compound; case; functional; remark; result
glassy SiO₂ of low density; one H2O molecule, single-cell bottleneck, center-to-nearest-atom distance 3.04 Å in the pristine glass, closest approach 2.51 Å between H and O; PBE0-D3(BJ) on r2SCAN+rVV10 geometries; "not checked against measurements; the glass is a bond-switching model; one of the path's saddles is unconfirmed, so the barrier may be too low; a lower path may be missing"; "permeation energy barrier ΔE_perm (top of the easiest pathway through the glass, with the free gas as zero) -0.26 eV; energy barrier for diffusion along the easiest path through the glass (highest point minus lowest-energy site) 0.22 eV"
cyclo[CCHCHCHCH] adsorbed on Si-terminated C49-TiSi2(021) (axes a < c < b); -; r2SCAN+rVV10//rev-vdW-DF2; the same calculation in rev-vdW-DF2 missed its lab check; formation energy referenced to gas-phase CH₄ and H₂ 6.16 eV